Calculated properties

amorphous SiO2, Be on Si's site, mean over sites
functional: r²SCAN
remark: the same calculation in HSE06 failed its lab check; a learned potential made the glass
(0/-) level relative to the valence band maximum: 1.73 eV
(-/2-) level relative to the valence band maximum: 3.16 eV